{"compound": "wurtzite gallium(III) arsenide(101̄0) slab", "space_group": "P6₃mc, hexagonal", "system": "13.9-Å-thick slab", "method": "PBEsol", "electron affinity χ [eV]": 4.07, "measured": "GaAs (cubic, F-43m): electron affinity 4.07 eV"}
{"compound": "HfZrSe₂S₂", "system": "2D sheet", "method": "optB88-vdW", "electron affinity χ [eV]": 5.49}
{"compound": "Sb2Ge3O9", "space_group": "P63/m", "system": "sheet, 2 layers", "method": "LDA", "electron affinity χ [eV]": 2.25}
{"compound": "SnBiSbTe₄", "space_group": "C2/m, monoclinic", "system": "2D sheet, layer count 2", "method": "rVV10", "electron affinity χ [eV]": 4.61}